Simulation summary

[DFT-PBEsol] Sn₂Si₅Ge₇ in I4̄m2, tetragonal, indium substitutional on tin (InSn), 1 in 4: calculated HOMO-LUMO energy gap ΔEHL = 0.000 eV
[DFT-HSE06] Cd₃K₃OCl₈ in P1, triclinic, middle pair: calculated HOMO-LUMO energy gap ΔEHL = 2.705 eV, net spin magnetization integrated over the cell = 2 Bohr magnetons, highest spin moment of any atom = 0.884 Bohr magnetons
[DFT-HSE06] SrHfO3 in Cmcm, Y substituting for Sr (8-fold site), 1 in 8: calculated HOMO-LUMO energy gap ΔEHL = 0.000 eV
[BEEF-vdW] In2SbBi in P-4m2, Al substituting for In, 1 in 16: calculated HOMO-LUMO energy gap ΔEHL = 0.000 eV
[HSEsol] Cu2ZnSnSe4 in I-42m: calculated HOMO-LUMO energy gap ΔEHL = 0.544 eV
[DFT-HSE06] Sn₃Ca₉O₂ in P3̄m1, trigonal, cadmium substitutional on calcium (CdCa) (14-fold site), 1 in 18: calculated HOMO-LUMO energy gap ΔEHL = 0.029 eV
[r2SCANh+SOC] Al₄Ga₂N₃P₃ in P3m1, trigonal, indium substitutional on gallium (InGa) (4-fold site), 1 in 8: calculated HOMO-LUMO energy gap ΔEHL = 0.077 eV
[DFT-PBEsol] InCdBr3 in Pnma, S substituting for Br (2-fold site), 1 in 24: calculated HOMO-LUMO energy gap ΔEHL = 0.296 eV
[DFT-PBEsol] Mn3Al9Si in P63/mmc, Cr substituting for Mn, 1 in 6 (remark: doubtful: the moment doesn't fit the electron count, so bands are partly filled on this k-mesh): calculated HOMO-LUMO energy gap ΔEHL = 0.000 eV
[DFT-r2SCAN] VMo₃Te₈ in P6̄m2, hexagonal, neutral tellurium vacancy (Vac(Te)) (site 3 of 4), 36-atom cell: calculated HOMO-LUMO energy gap ΔEHL = 0.000 eV
[DFT-r2SCAN] MnLiPO₅ in P1̄, triclinic, germanium substitutional on phosphorus (GeP), 1 in 4: calculated HOMO-LUMO energy gap ΔEHL = 0.311 eV
[DFT-r2SCAN] dicalcium magnesium disilicate in P4̄2₁m, tetragonal, copper substitutional on magnesium (CuMg), 1 in 4: calculated HOMO-LUMO energy gap ΔEHL = 1.867 eV
[DFT-PBEsol] Cd5Se3Te2 in Cm, P substituting for Te (site 1 of 2), 1 in 6: calculated HOMO-LUMO energy gap ΔEHL = 0.000 eV
[DFT-PBEsol] GaIn₇As₅Sb₃ in Pm, monoclinic: calculated HOMO-LUMO energy gap ΔEHL = 0.000 eV
[BEEF-vdW] gallium(II) iodide in C2, monoclinic, neutral iodine vacancy (VI) (site 2 of 2), 48-atom cell: calculated HOMO-LUMO energy gap ΔEHL = 0.606 eV
[SOGGA] Al₂InB₂As₅ in Cm, monoclinic, lead substitutional on aluminum (PbAl) (site 2 of 2), 1 in 6: calculated HOMO-LUMO energy gap ΔEHL = 0.000 eV